With r²SCAN molecular dynamics, we obtain for the recoil ejection of O from the surface of initially bare Al(110), then modified (added O: 8.9 per nm²) (kick along the outward normal to the O atom, which has 2 O-Al bonds to the surface and is outermost, 0.90 nm² cell at 0 K, one trajectory after a recoil of 11.0 eV) an oxygen height increase Δh at 4.78 fs of 0.54 Å, an oxygen height increase Δh at 10.17 fs of 1.07 Å, an oxygen height increase Δh at 15.67 fs of 1.51 Å, an oxygen height increase Δh at 23.82 fs of 2.03 Å, an oxygen height increase Δh at 33.53 fs of 2.54 Å and an oxygen height increase Δh at 45 fs of 3.04 Å.

With r²SCAN molecular dynamics, we obtain for the recoil ejection of O from the surface of H-terminated Si0.5Ge0.5(100)-(2×1), one H per dimer atom, with added O at 6.5 nm⁻² (individual trajectory of oxygen recoiling perpendicularly outward from 1.21 Å below the slab's highest atom, initial kinetic energy 12.02 eV, 2 O–Si bonds to the surface, 0 K, 1.22 nm² cell) an oxygen height increase Δh at 4.59 fs of 0.54 Å, an oxygen height increase Δh at 9.86 fs of 1.07 Å, an oxygen height increase Δh at 15.27 fs of 1.51 Å, an oxygen height increase Δh at 23.46 fs of 2.02 Å, an oxygen height increase Δh at 34.49 fs of 2.54 Å and an oxygen height increase Δh at 50.24 fs of 3.04 Å.

Calculations on the recoil ejection of O from the surface of adsorbate-free monoclinic HfO2(001) surface after reconstruction (individual trajectory of oxygen recoiling perpendicularly outward from 1.59 Å below the slab's highest atom, initial kinetic energy 12.32 eV, 3 O–Hf bonds to the surface, 0 K, 1.06 nm² cell) with r²SCAN molecular dynamics yield an oxygen height increase Δh at 42.37 fs of 3.52 Å, an oxygen height increase Δh at 53.25 fs of 4.00 Å, an oxygen height increase Δh at 67.79 fs of 4.54 Å and an oxygen height increase Δh at 83.99 fs of 5.05 Å.